Computed values

At the r2SCAN+rVV10 level, the etch step (*Ge)(*GeH)2GeH + HCl(g) → (*GeH)2GeHCl + *GeH (HCl breaking the Ge-Ge back bond) on (110) surface of germanium with every outermost atom terminated by a single hydrogen atom (periodic slab with a lateral area of 1.36 nm²) (remark: so low a frequency is only rough) shows a lower bound on the transition state's imaginary frequency of 199 cm-1.
According to r2SCAN+rVV10, the etch step Cl2(g) → Cl (held as an anion, near the surface but with no covalent bond to it) + Cl (on the site's own Si and its neighbour Si), with the surface's Si-Si parted (the first reaction of Cl2 near the Si-Ge back bond of (*Ge)(*Si)(*SiCl)SiCl; Ge in place of one of the site's Si neighbours) on Cl/Si(100)-(2×1) with Cl-Si-Si-Cl dimers (periodic slab with a lateral area of 1.18 nm²) (remark: so low a frequency is only rough) has a lower bound on the transition state's imaginary frequency of 90 cm-1.
At the r2SCAN+rVV10 level, the etch step *Ga + *NH + HF(g) + H2O(g) → *Ga-F + *NH-H + H2O(g) (HF splitting its H-F bond over Ga and NH, with H2O as the proton's relay) on NH2/H-terminated GaN(10-10) (one NH2 per surface Ga, one H per surface N) (periodic slab with a lateral area of 0.99 nm²) (remark: so low a frequency is only rough) shows a lower bound on the transition state's imaginary frequency of 53 cm-1.
At the r2SCAN+rVV10 level, the etch step *Ta + *OH + HF(g) + H2O(g) → *Ta-F + H2O(g) + H2O(g) (HF turning OH into H2O, with H2O as the proton's relay) on amorphous Ta2O5 surface with a coverage of 4.7 OH/nm² (at a site with one Ta that starts bonded to O at 1.88, O at 1.89, O at 1.90, O at 1.91 and O at 2.05 Å, 1.27 nm² cell) (remark: one patch of a glass that a learned potential made; the saddle may be that of another motion; the surface is metastable, as it has a lower form; so low a frequency is only rough) shows a lower bound on the transition state's imaginary frequency of 51 cm-1.
At the r2SCAN+rVV10 level, the reaction O-MoCl4* + H2O2 → O-MoCl3(OOH)* + HCl (co-reactant's ligand exchange; following O-H* + MoCl5 → O-MoCl4* + HCl; the grafted Mo is bonded to one O of the surface) on α-cristobalite SiO2(101) with 4.9 single silanols per nm² (1.63 nm² cell) (remark: the saddle may be that of another motion) shows a lower bound on the transition state's imaginary frequency of 260 cm-1.
According to r2SCAN+rVV10, the etch step (*Si)GeCl3 → *SiCl + GeCl2(g) (GeCl2 leaving; once the site has reacted with 2 Cl2) on Cl-terminated Si0.5Ge0.5(100)-(2×1) with one Cl per dimer atom (at the Ge that starts bonded to Cl at 2.18, Cl at 2.18, Cl at 2.20, Cl at 2.77 and Si at 2.53 Å, whose 2.18 Å bond breaks, whose 2.53 Å bond breaks, 1.22 nm² cell) (remark: includes the strain of a crowded layer; one random arrangement of the alloy; so low a frequency is only rough) has a lower bound on the transition state's imaginary frequency of 91 cm-1.
At the r2SCAN+rVV10 level, the reaction N-SiH2(SiH3)* + NH3 → N-SiH2(NH2)* + SiH4 (co-reactant's ligand exchange; following N-H* + Si3H8 → N-SiH2(SiH3)* + SiH4; the grafted Si is bonded to one NH of the surface) on β-phase Si3N4(0001) at coverages of 6.0 NH2 nm⁻² and 6.0 NH nm⁻² (periodic cell with a 1.50 nm² cross section) (remark: so low a frequency is only rough) shows a lower bound on the transition state's imaginary frequency of 156 cm-1.